crystal  symmetry  system  experiment  functional  ionization energy [eV]
Lu$_{3}$SbO$_{7}$ (011) surface  Cmcm  -  -  r2SCAN meta-GGA  6.19
Ag$_{2}$SiSeS$_{2}$ (100) surface  Imm2  -  -  r2SCAN+rVV10  5.79
2H-barium manganite (10$\bar{1}$0) surface  P6$_{3}$/mmc  -  -  r2SCAN meta-GGA  4.22
CuTeSeCl (001) surface  P2$_{1}$/c  -  -  r2SCAN+rVV10  5.42
MgBe2P2  P-3m1  (0001) surface  -  r2SCAN meta-GGA  4.77
CdI2-type manganese(II) iodide (0001) surface  -  -  -  r2SCAN+rVV10  6.08
Cd$_{2}$SeS (110) surface  I$\bar{4}$2d  -  -  r2SCAN meta-GGA  6.11
pyroxene SrMnGe$_{2}$O$_{6}$ (110) surface  -  -  -  r2SCAN+U  5.66
CuMgGaTe$_{3}$ (copper magnesium gallium telluride)  Cm  (010) surface plane  -  r2SCAN+rVV10  5.08
Ga$_{16}$WTe$_{8}$Se$_{31}$ (010) surface  Cm  -  -  r2SCAN meta-GGA  5.86
Ba$_{2}$HfS$_{4}$ (barium hafnium sulfide)  I4/mmm  (001) surface plane  -  r2SCAN meta-GGA  4.67
SrZrF6  Cmme  (110) surface  -  r2SCAN meta-GGA  8.96
double perovskite La$_{2}$MgGeO$_{6}$ (10$\bar{1}$4) surface  -  -  -  r2SCAN+rVV10  6.39
Na5InS4  P21/m  (10-1) surface  -  r2SCAN meta-GGA  4.38
ScVMoO$_{7}$ (scandium vanadium molybdenum oxide)  P$\bar{1}$  (010) surface plane  -  r2SCAN+U  7.55
silicon (Si)  -  (100) surface plane  ionisation energy = 5.11 eV (single crystal, (100) face, photoelectric yield threshold)  r2SCAN meta-GGA  5.11